{"compound": "(110) tetragonal Au2IrMg3 surface", "space_group": "No. 123", "system": "13.4 Å film", "method": "r2SCAN meta-GGA", "density of states within about 0.2 eV of the Fermi level [states/eV per atom]": 0.352}
{"compound": "SrPtWO6", "space_group": "P312", "method": "HSE06 hybrid DFT", "volume [Å³ per atom]": 14.1}
{"compound": "(11-20) trigonal Al2In surface", "space_group": "No. 164", "system": "7.5 Å film", "method": "DFT-LDA", "calculated band gap [eV]": 0.00}
{"compound": "Sn3GeTe4", "space_group": "P4/mmm", "method": "PET-OMAD-S (machine-learned potential)", "volume [Å³ per atom]": 29.6}